Computed values

| formula | symmetry | theory | result |
|---|---|---|---|
| TlReO4 | P213 | DFT-HSE06 | calculated least direct gap 4.92 eV |
| orthorhombic Ba$_{2}$CdSe$_{3}$ | #62 | DFT-HSE06 | calculated least direct gap 2.58 eV |
| orthorhombic LiCaAs | #62 | HSE06+D3 | calculated least direct gap 1.62 eV; density 3.57 g/cm³; energy above competing phases -107 meV/atom |
| TaNbO4Br2 | Pm | HSE06+D3 | calculated least direct gap 2.59 eV; density 6.18 g/cm³; energy above competing phases 1 meV/atom |
| Zn2Sb3I | C2/c | DFT-HSE06 | calculated least direct gap 1.81 eV; density 5.73 g/cm³; energy above competing phases 29 meV/atom |
| trigonal Li$_{2}$CeP$_{2}$ | #164 | DFT-r2SCAN | calculated least direct gap 0.95 eV |
| orthorhombic Na$_{3}$In$_{2}$As$_{3}$ | #59 | DFT-HSE06 | calculated least direct gap 0.27 eV |
| rhombohedral Ca$_{6}$PN$_{3}$ | #146 | r²SCAN+rVV10 | calculated least direct gap 1.53 eV |
| tetragonal UOBr$_{4}$ | #87 | DFT-HSE06 | calculated least direct gap 2.33 eV |
| orthorhombic ZnInSbTe | #31 | DFT-HSE06 | calculated least direct gap 1.08 eV |
| orthorhombic ZnGeAsP | #26 | DFT-HSE06 | calculated least direct gap 0.98 eV; density 4.72 g/cm³; energy above competing phases 15 meV/atom |
| orthorhombic Sr$_{2}$PbO$_{3}$ | #71 | DFT-HSE06 | calculated least direct gap 3.11 eV |
| monoclinic CaBe(CO$_{3}$)$_{2}$ | #5 | DFT-HSE06 | calculated least direct gap 7.60 eV |
| hexagonal yttrium oxide sulfide (Y$_{2}$O$_{2}$S) | #194 | DFT-HSE06 | calculated least direct gap 4.16 eV |
| orthorhombic Ba$_{2}$TaO$_{3}$N | #71 | r²SCAN+rVV10 | calculated least direct gap 1.12 eV |
| orthorhombic NaMgBi | #36 | DFT-HSE06 | calculated least direct gap 0.38 eV |